[PBEsol] NaCuHgSnSe4 (I-4), +2.4% biaxial strain in the (110) plane, other dimensions held: elastic strain energy = 9.462 meV per atom, avg. in-plane stress (+ = tension) = 2.230 GPa
[rSCAN] CsAcF₄ (P4/mmm, no. 123), +1% uniaxial strain along [001]: elastic strain energy = 0.251 meV per atom, uniaxial stress (tension positive) = 0.656 GPa
[rVV10] orthorhombic germanium(II) selenide, +1% uniaxial strain along [010], other dimensions held: elastic strain energy = 0.613 meV per atom, uniaxial stress (tension positive) = 0.773 GPa
[PBEsol] Mg₂ZnO₃ (Cc, no. 9), -2.4% biaxial strain in the (001) plane: elastic strain energy = 10.89 meV per atom, avg. in-plane stress (+ = tension) = -6.269 GPa
[r2SCAN] Zn₂SSe (R3m, no. 160), +2% biaxial strain in the (0001) plane, other dimensions held: elastic strain energy = 8.277 meV per atom, avg. in-plane stress (+ = tension) = 3.149 GPa
[PBEsol] LaYO4 (P1), +4.5% biaxial strain in the (010) plane, other dimensions held: elastic strain energy = 38.33 meV per atom, avg. in-plane stress (+ = tension) = 8.743 GPa
[LAK] SrAl2C2 (P-3m1), +0.5% biaxial strain in the (0001) plane: elastic strain energy = 0.610 meV per atom, avg. in-plane stress (+ = tension) = 1.488 GPa
[GFN1-xTB (tight binding)] Al₄As₃Sb (Pmm2, no. 25), +1% biaxial strain in the (001) plane, other dimensions held: elastic strain energy = 2.011 meV per atom, avg. in-plane stress (+ = tension) = 1.393 GPa